Simulation summary

At the MACE-MPA-0+D3(BJ) (machine-learned potential) level, the point defect B(C) in CLi (space group #71) (on 1 of 16 sublattice sites) shows a substitution energy of 2.0 eV.
At the MACE-MPA-0 (machine-learned potential) level, Li2TaNbO6 (space group R-3) shows a shear modulus (Hill average) of 95.42 GPa, a Young's modulus (Hill average) of 233.7 GPa, an elastic constant C11 of 266.2 GPa, an elastic constant C12 of 56.11 GPa, an elastic constant C13 of 94.57 GPa and an elastic constant C33 of 250.2 GPa.
At the HSE06@PBE level, Hf2MgO6Zn (space group #146) shows a computed widest gap near the Fermi level of 5.799 eV and a computed gap between filled and empty levels of 5.799 eV.
At the revPBE+D3(BJ) level, the point defect Se(Si)^× in a sheet of CHgSeSi (with +1.5% equibiaxial in-plane strain applied to a 36-atom cell) (remark: doubtful) shows a work function of 4.0 eV.
According to GGA-PBE, the point defect Va(Zr)^× (3-fold site) in Hf2N3Zr2 (space group #160) (biaxially strained by -0.8% in the (0001) plane (ordered-cell indices), supercell of 28 atoms, chemical potentials of the pure elements) has a defect formation energy of 3.1 eV.
According to SCAN, H6Mg2Os(111) (space group #225) (film thickness 3.8 Å) has an electron affinity of 1.2 eV.
At the GGA-PBE level, CuGaO8W2 (space group #3) (remark: doubtful: it includes the strain energy of another functional's geometry) shows an energy of formation of -1.9 eV/atom.
According to LDA, the (10-10) surface of PdTe2 (space group P-3m1) (7.0 Å film) has a density of states within about 0.2 eV of the Fermi level of 0.256 states/eV per atom.
According to rVV10, Al substituting for Ge (site 1 of 2) in ScGe2SbTe5 (space group P3m1) (1 in 8) has a substitution energy of 0.0 eV.
At the Stillinger-Weber (force field) level, HgZnSeTe (space group R3m) shows a volume of 28 Å³/atom.
At the PW91 level, orthorhombic MgN2Si(100) (space group #33) (film thickness 10.6 Å) shows an electron affinity of 2.7 eV.
According to HSE06@PBE, Ge2N2O(010) (space group #36) (film thickness 11.7 Å) has a computed band gap of 3.0 eV.
At the GGA-PBEsol level, CoNiSi4(101) (space group #123) (film thickness 6.2 Å) shows a work function of 5.0 eV.
According to GGA-PBEsol, the point defect O(Ge) in zinc blende Si0.5Ge0.5 (on 1 of 16 sublattice sites) (remark: doubtful: it includes the strain energy of another functional's geometry) has a substitution energy of -1.3 eV.
According to GGA-PBEsol, the (0001) surface of hcp Y (space group P63/mmc) (8.4 Å film) has a surface energy of 1.1 J/m2.
According to optB88-vdW, a sheet of NbW2S3Se3 has a density of states within about 0.4 eV of the Fermi level of 0.354 states/eV per atom.
At the GGA-PBE level, a vanadium dopant on a Mo site (site 1 of 3) in MoSTe (space group #8) (on 1 of 9 sublattice sites) (remark: doubtful: it includes the strain energy of another functional's geometry) shows a substitution energy of 0.2 eV.
At the GGA-PBEsol level, O6Pb2TiZr(010) (space group #38) (film thickness 12.0 Å) shows a computed smallest direct gap of 2.397 eV.
At the PBE+D3(BJ) level, a freestanding sheet of CdI2-type Se2Sn (2L) shows a mean distance to the nearest neighbour of 2.730 Å, a height between the outermost atoms of 9.198 Å and a mean spacing of the layers of 6.002 Å.
According to r²SCAN, the (010) surface of InBr (space group Cmcm) (6.0 Å film) (remark: doubtful: it includes the strain energy of another functional's geometry) has a surface energy of 0.1 J/m2.
At the PW91 level, GeNiPd (space group #129) shows a density of states within about 0.4 eV of the Fermi level of 0.226 states/eV per atom.
According to PBE+D3(BJ), ordered GaSe0.625S0.375 (space group #156) has a lattice constant a of 3.703 Å and a lattice constant c of 31.37 Å.
At the GGA-PBEsol level, ordered Al0.6Ga0.4Sb (space group #5) shows an energy of formation of -0.1 eV/atom.
According to GGA-PBEsol, ordered Ge0.5Si0.5O2 (space group #113) has an energy of formation of -2.2 eV/atom.